DFT results

crystal	space group	system	theory	remark	net spin magnetization integrated over the cell [μ_B]
GaInO3	R3c	Pb-for-In substitution, 25% Pb substitution	r2SCAN+D3(BJ)	doubtful	0.906